Task: estimate the HSE06 hybrid DFT result for Ga2O7Sc2Zn (space group R3m, no. 160).
Answer: bulk modulus in HSE06 192 GPa, shear modulus in HSE06 79 GPa and Young's modulus in HSE06 209 GPa